First-principles data

Formula & Case & Functional & E_strain [meV atom⁻¹] & Uniaxial tensile stress (negative in compression) [GPa] \\
\hline
indium phosphide (InP) & +2.4% uniaxial strain along [110], other dimensions held & Vashishta (force field) & 5.097 & 2.636 \\